Task: estimate the rev-vdW-DF2 result for the formation of Cl* and Si* from SiCl* on a CoSi(100) slab whose termination exposes both Co and Si atoms (remark: not checked against measurements).
Answer: surface reaction energy ΔE, each adsorbate in its own cell 0.03 eV